DFT results

| Compound | Space group | Theory | Result |
|---|---|---|---|
| InBa₂LiTe₃ | P3̄m1 | at 0 K, the Pockels tensor | largest component of the clamped Pockels tensor 0.00 pm/V; n³r^S/ε in the optimum orientation (ε ∥ applied field) 0.00 pm/V; max. n³r^S 0.00 pm/V |
| RbKTa2O6 | R3m | at 0 K, r²SCAN | largest component of the clamped Pockels tensor 73.38 pm/V; maximum clamped electro-optic figure of merit n³r 779.6 pm/V; max. n³r^S/ε (ε parallel to the field) 8.49 pm/V |
| Ta₂SrSi₄O₁₄ | Pc | at 0 K, r²SCAN | largest component of the clamped Pockels tensor 29.87 pm/V; max. n³r^S/ε (ε parallel to the field) 11.24 pm/V; maximum clamped electro-optic figure of merit n³r 174.5 pm/V |
| ordered Hg₀.₅Zn₀.₅I₂ | I4̄ | at 0 K, LDA | largest component of the clamped Pockels tensor 13.23 pm/V; max. n³r^S 183.3 pm/V; max. n³r^S/ε (ε parallel to the field) 19.15 pm/V |
| NaKSb₂Se₄ | P2/c | at 0 K, the Pockels tensor | largest component of the clamped Pockels tensor 0.00 pm/V; n³r^S/ε in the optimum orientation (ε ∥ applied field) 0.00 pm/V; max. n³r^S 0.00 pm/V |
| V2Mo2O11 | P1 | at 0 K, r²SCAN+rVV10 | largest component of the clamped Pockels tensor 33.18 pm/V; max. n³r^S 469.9 pm/V; n³r^S/ε in the optimum orientation (ε ∥ applied field) 12.53 pm/V |
| LiSi2As3 | Cmc21 | at 0 K, r²SCAN | largest component of the clamped Pockels tensor 5.29 pm/V; maximum clamped electro-optic figure of merit n³r 179.3 pm/V; max. n³r^S/ε (ε parallel to the field) 14.27 pm/V |
| LaGa2N3 | Cmc21 | at 0 K, r²SCAN | largest component of the clamped Pockels tensor 5.47 pm/V; max. n³r^S/ε (ε parallel to the field) 3.74 pm/V; maximum clamped electro-optic figure of merit n³r 82.4 pm/V |
| rhombohedral KNbO3 | R3m | at 0 K, r²SCAN | largest component of the clamped Pockels tensor 40.46 pm/V; maximum clamped electro-optic figure of merit n³r 427.4 pm/V; max. n³r^S/ε (ε parallel to the field) 14.65 pm/V |
| K₂Ge₂TaNbO₁₀ | P1̄ | at 0 K, the Pockels tensor | largest component of the clamped Pockels tensor 0.00 pm/V; max. n³r^S/ε (ε parallel to the field) 0.00 pm/V; maximum clamped electro-optic figure of merit n³r 0.0 pm/V |
| InSbSe | Pm | at 0 K, r²SCAN+rVV10 | largest component of the clamped Pockels tensor 3.69 pm/V; max. n³r^S 74.1 pm/V; n³r^S/ε in the optimum orientation (ε ∥ applied field) 8.84 pm/V |
| Al₂BiYO₆ | Pmc2₁ | at 0 K, r²SCAN | largest component of the clamped Pockels tensor 6.48 pm/V; maximum clamped electro-optic figure of merit n³r 69.1 pm/V; max. n³r^S/ε (ε parallel to the field) 1.44 pm/V |